Calculated properties

formula & symmetry & case & theory & remark & result \\
\hline
YInO₃(001) surface & Pnma, #62 & 10.9 Å slab & LDA & doubtful: it includes the strain energy of another functional's geometry & surface formation energy 1.60 J m-2 \\
MgC₂ & P4₂/mnm, #136 & copper at the magnesium position, 1/16 substitution & BLYP & doubtful: it includes the strain energy of another functional's geometry & substitution energy E_sub 3.46 eV \\
LaCo₂Ga₅(010) surface & Immm, #71 & 13.7 Å slab & r²SCAN & - & average DOS within approximately ±0.2 eV of the Fermi level 0.477 states/eV per atom \\
Al₃B₂As₅ & Cm, #8 & neutral missing boron atom, 30-atom supercell, elemental reference states & HSE06 & doubtful: it includes the strain energy of another functional's geometry & defect formation energy 2.35 eV \\